DFT results

formula, space group, system, functional, remark, result
monoclinic hafnium oxide, -, "O-site S neighboring an O vacancy, charge -1, spin 1/2, on the O site with 3 Hf at a mean 2.08 Å and the O site with 3 Hf at a mean 2.08 Å, about C1 symmetry, nucleus: O with 4 Hf at 2.14 to 2.26 Å, 2.14 Å from the atom with the most spin", PBEsol on HSE06 geometries, "this charge is never the stable one; the sign means little, as η is near 1", ¹⁷O quadrupolar coupling constant C_Q 0.23 MHz
zinc-blende InP, F-43m, "As on In's site, charge +1, spin 1/2, about Td symmetry, nucleus: In with 4 P at 2.55 to 2.61 Å, 2.61 Å from the atom with the most spin, mean of 12 alike", PBEsol on HSE06 geometries, the isotropic part lacks core polarization, isotropic part of the ¹¹⁵In hyperfine interaction -3.22 MHz; axial hyperfine parameter b for indium-115 (with A∥ = a + 2b) 1.50 MHz
first activated complex formed when an aqueous HF2⁻ ion breaks the silicon–oxygen bond of the SiO2 model compound Si(OH)2F-OSi(OH)3, -, "2 further explicit waters, etchant at 1 mol/L, associative path; at this point: Si-F forms", ωB97M-V/SMD//B3LYP-D4, -, Wiberg bond order between the central Si and the leaving O 0.70; q_IAO(central Si) 1.97 e; leaving O atom charge (IAO) -1.03 e; Si-F Wiberg bond order (forming bond) 0.19
amorphous Ga-Zn oxide (Ga:Zn = 2:1), -, "O atom (neighbours Zn at 1.86 Å (which has 4 O), Ga at 1.89 Å (5 O), Ga at 1.92 Å (5 O)), defect-free, quenched sample 5", HSE06 ΔSCF on r2SCAN geometries, not checked against measurements; a learned potential made the glass, core-electron binding energy shift ΔCEBE of O 1s from the O mean in the defect-free film -0.29 eV